## bimolecular gas-phase exchange Mo(C₂H₅)Cl₃ + Zn(C₂H₅)₂ → Mo(C₂H₅)₂Cl₂ + Zn(C₂H₅)Cl
ωB97X-D3(BJ) results
Mo-Cl distance (reacting bond in the first reactant): 2.24 Å
Mo-Cl Mayer bond order (reacting bond in the first reactant): 1.08
Hirshfeld charge on the Mo in the first reactant: 0.61 e
Zn-C distance (reacting bond in the second reactant): 1.96 Å
Zn-C Mayer bond order (reacting bond in the second reactant): 0.97
Hirshfeld charge on the Zn in the second reactant: 0.48 e

## the reactant complex of the gas-phase ligand exchange Mo((CH3)3CN)2Cl2 + Al(CH3)3 → Mo((CH3)3CN)2(CH3)Cl + Al(CH3)2Cl, singlet
ωB97X-D3(BJ) results
Mo-Cl distance (bond that the reaction breaks): 2.33 Å
Mo-Cl Mayer bond order (bond that the reaction breaks): 1.06
Al-C distance (bond that the reaction breaks): 2.08 Å
Al-C Mayer bond order (bond that the reaction breaks): 0.64
Mo-C distance (bond that the reaction forms): 2.46 Å
Mo-C Mayer bond order (bond that the reaction forms): 0.49